At the r²SCAN+SOC level, a sheet of Mo2ReSe6 (Cm) (1 layer) shows a density of states within about 0.2 eV of the Fermi energy of 0.464 states/eV per atom.
According to EAM (force field), L12 NiFe3 has a mean atomic volume of 12 Å³/atom.
At the DFT (PBEsol) level, the (001) surface of LaBi2Sb2 (Cmcm) (4.7 Å film) shows a mean nearest-neighbour distance of 3.115 angstrom, a slab thickness d between the centres of the outermost atoms of 2.306 angstrom and a smallest interatomic separation of 3.098 angstrom.
According to optB88-vdW, ordered Ge0.4Si0.6 (I4_1, no. 80) has a calculated width of the largest electronic gap close to EF of 0.694 eV and a calculated E_LUMO − E_HOMO of 0.694 eV.
At the DFT (PBEsol) level, the (100) surface of TiMoAl2 (Imm2) (12.2 Å film) shows a workfunction of 4.1 eV.
According to HSE06 hybrid DFT, GaNi2Hf2Sb (I-42d, no. 122) has a calculated bandgap energy of 0.6 eV.
According to HSE06 hybrid DFT, the (110) surface of Co2NiB (I-4) (11.8 Å film) (remark: doubtful: the cells may differ in a second way, such as a distortion that only some of them made, so their differences needn't come from the stated change) has a workfunction of 4.6 eV.
According to HSE06 hybrid DFT, a (110)-oriented SnCu2S2Se surface (Cmc2_1, no. 36) (5.8 Å slab) has an ionisation energy of 5.7 eV.
According to DFT (PBEsol), a (11-20)-oriented Ni2BaGe surface (R-3m, no. 166) (4.1 Å slab) (remark: doubtful) has a density of states within about 0.2 eV of the Fermi energy of 0.555 states/eV per atom.
According to PBEsol+SOC, chrome carbide (R-3c, no. 167) has a density of states within about 0.2 eV of the Fermi energy of 1.158 states/eV per atom.
At the DFT-LDA level, Re substituting for Ga in chalcopyrite AgGaSe2 (I-42d) (1 in 8) (remark: doubtful: it includes the strain energy of another functional's geometry) shows a substitutional energy of 4.1 eV.
According to r2SCAN meta-GGA, a substitutional Ag impurity at the Rh site (site 1 of 5) in Rh12Ir3Fe (P4/mmm, no. 123) (8.33% Ag substitution) has a density of states within about 0.4 eV of the Fermi energy of 1.141 states/eV per atom, an electron spin polarization in an energy window around EF of -0.60 %, a net spin magnetisation per cell of 4.412 μ_B and a largest atomic spin magnetic moment of 3.433 μ_B.
According to HISS, a (110)-oriented Cr3CN surface (Cmcm, no. 63) (7.9 Å slab) has a density of states within about 0.2 eV of the Fermi energy of 0.338 states/eV per atom.
At the HSE06 hybrid DFT level, Ga5Al3Sb8 (Amm2) shows a calculated width of the largest electronic gap close to EF of 1.190 eV and a calculated E_LUMO − E_HOMO of 1.190 eV.
At the DFT (PBEsol) level, a neutral Mg-site vacancy in CoRuVMg (F-43m, no. 216) (periodic cell with 32 atoms) shows a density of states within about 0.4 eV of the Fermi energy of 0.591 states/eV per atom.
According to N12-SX, the (100) surface of Cs2MgSnTe4 (I-42m) (9.0 Å film) has an electron affinity of 3.3 eV.
According to HSE06 hybrid DFT, a (010)-oriented Ag2SbF8 surface (C2/m, no. 12) (7.7 Å slab) has a density of states within about 0.2 eV of the Fermi energy of 0.163 states/eV per atom.
According to r2SCAN meta-GGA, a neutral In vacancy (next to 3 As and 1 Sb) in In4Ga3As4Sb3 (Cm) (42-atom cell) has a calculated E_LUMO − E_HOMO of 0.000 eV.
According to DFT (PBEsol), a (110)-oriented ordered Hf2.5Zr0.5Co2 surface (P4/mmm, no. 123) (8.9 Å slab) has an E_surf of 1.8 J/m^2.
According to r²SCAN+SOC, tantalum diarsenide (I4/mmm, no. 139) (remark: doubtful: it includes the strain energy of another functional's geometry) has a heat of formation of -0.2 eV per atom.
According to DFT (PBEsol), a (010)-oriented CdCu2SiSSe3 surface (Cm, no. 8) (8.0 Å slab) has an ionisation energy of 5.5 eV.
At the r²SCAN+D3(BJ) level, a substitutional Be impurity at the Zn site in 2H-zinc selenide (1 of 24 replaced) shows a calculated width of the largest electronic gap close to EF of 2.080 eV and a calculated E_LUMO − E_HOMO of 2.080 eV. In experiments on undoped ZnSe (wurtzite, P63mc), the band gap is 2.83 eV (300 K).
According to r²SCAN+rVV10+SOC, a neutral Al-site vacancy (next to 4 Sb) in ordered Ga0.4Al0.6As0.6Sb0.4 (Imm2, no. 44) (vs. pure elements, 30 atoms/cell) (remark: doubtful: it includes the strain energy of another functional's geometry) has a formation energy E_f of 2.4 eV.
At the optPBE-vdW level, a substitutional H impurity at the C site (next to 5 Ti and 1 Zr) in ZrTiCN (P4mm, no. 99) (1 of 8 replaced) shows a substitutional energy of 0.8 eV.